{"compound": "H-terminated Si0.5Ge0.5(100)-(2×1) (one H per dimer atom)", "system": "recoil ejection of H from the surface, kick 50° from the outward normal at a random open azimuth to the outermost H, which has 1 H-Ge bond to the surface, 1.22 nm² cell at 0 K", "method": "r2SCAN meta-GGA", "length of its H-Ge bond to the surface (before the kick) [Å]": 1.54, "Bader charge of the kicked H (before the kick) [e]": -0.28}